Simulation summary

According to HSE06 with r2SCAN's spin-orbit shift, the 2D heterostructure SbI3/MoTe2 has a theoretical band gap E_g of MoTe2 of 1.37 eV and a theoretical band gap E_g of SbI3 of 2.42 eV. At the HSE06 with r2SCAN's spin-orbit shift level, the 2D heterostructure GeI2/PtO2 shows a theoretical band gap E_g of PtO2 of 3.43 eV and a theoretical band gap E_g of GeI2 of 2.66 eV. According to HSE06 with r2SCAN's spin-orbit shift, the 2D heterostructure GeI2/MoSi2N4 has a theoretical band gap E_g of MoSi2N4 of 2.40 eV and a theoretical band gap E_g of GeI2 of 2.66 eV. According to HSE06 with r2SCAN's spin-orbit shift, the 2D heterostructure HfS3/PbI2 has a theoretical band gap E_g of PbI2 of 2.54 eV and a theoretical band gap E_g of HfS3 of 1.94 eV. According to HSE06 with r2SCAN's spin-orbit shift, the 2D heterostructure AlOCl/In2Se3-oct has a theoretical band gap E_g of In2Se3-oct of 1.50 eV and a theoretical band gap E_g of AlOCl of 7.51 eV. According to HSE06 with r2SCAN's spin-orbit shift, the 2D heterostructure GaS/SiH has a theoretical band gap E_g of SiH of 2.91 eV and a theoretical band gap E_g of GaS of 3.30 eV. At the HSE06 with r2SCAN's spin-orbit shift level, the 2D heterostructure PtSTe/W0.25Mo0.75S2 shows a theoretical band gap E_g of W0.25Mo0.75S2 of 2.06 eV and a theoretical band gap E_g of PtSTe of 1.23 eV.